DFT results

BEEF-vdW gives a Si substitutional on In (SiIn) in alpha′-Ag3In [Pm-3m, no. 221] (1 in 8) (remark: doubtful) an electronic density of states near the Fermi level (within about 0.4 eV) of 0.348 states/eV per atom.